{"formula": "cubic Cs4F3H", "sg": "Pm-3m", "case": "neutral point defect V_H, 32-atom cell, μ_i = μ_i(pure element)", "xc": "DFT-HSE06", "remark": "doubtful: it includes the strain energy of another functional's geometry", "defect formation energy [eV]": 1.02}
{"formula": "GeNO2", "sg": "Pm", "case": "neutral N vacancy (site 1 of 2), 32-atom cell", "xc": "M06-SX", "remark": "doubtful: differences from other cells or methods may come from unequal k-meshes, smearings or other settings", "largest atomic spin magnetic moment [μB]": 2.030}
{"formula": "(001) triclinic intermetallic Mn2Fe5 surface", "sg": "P-1", "case": "12.3 Å thick layer", "xc": "DFT-HSE06", "remark": "doubtful: it includes the strain energy of another functional's geometry", "E_surf [J m-2]": 1.63}
{"formula": "Sc8P3Te3S", "sg": "R-3m", "case": "neutral Sc vacancy (5-fold site), 30-atom cell, from the pure elements", "xc": "PET-MAD-S 1.6 (machine-learned potential)", "defect formation energy [eV]": 2.05}